orthorhombic perovskite bismuth indate in Pna21, (110) face / band alignment (HSE06, as a correction to r2SCAN) (remark: about 0.7 eV more on a face of like energy; a learned potential puts a cut that couldn't be used 0.13 J/m² lower) / HSE06 hole injection barrier from GaAs: 0.83 eV